Simulation summary

crystal; system; functional; adiabatic electron affinity (AEA) [eV]
gaseous StBu; name: tert-butanethiyl radical; ωB97M-V//ωB97X-D3(BJ); 2.04